Calculated properties

GaAs (gallium arsenide), pair made of an As antisite on the Ga site and a missing Ga atom, charge 0, spin 1/2, about C1 symmetry, nucleus: As with 3 Ga at 2.43 to 2.46 Å, with the most spin | r²SCAN on HSE06 geometries (remark: probably depends on the cell's size; rough, as it's sensitive to the k-mesh) | quadrupole coupling eQVzz/h of ⁷⁵As 58.7 MHz